Simulation summary

## Co2PtTe6 (P-31m, no. 162)
r2SCAN+rVV10 results
reflectivity at 450 nm: 54 %
reflectivity at 550 nm: 56 %
reflectivity at 633 nm: 52 %
reflectivity at 650 nm: 52 %

## BaCu2S3 (Immm, no. 71)
r2SCAN results
reflectivity at 450 nm: 15 %
reflectivity at 550 nm: 36 %
reflectivity at 633 nm: 36 %
reflectivity at 650 nm: 35 %

## La2Sn (I4/mmm, no. 139)
r2SCAN results
reflectivity at 450 nm: 57 %
reflectivity at 550 nm: 54 %
reflectivity at 633 nm: 55 %
reflectivity at 650 nm: 55 %

## LiBaRh2As2 (P-3m1)
r2SCAN results
reflectivity at 450 nm: 36 %
reflectivity at 550 nm: 49 %
reflectivity at 633 nm: 46 %
reflectivity at 650 nm: 45 %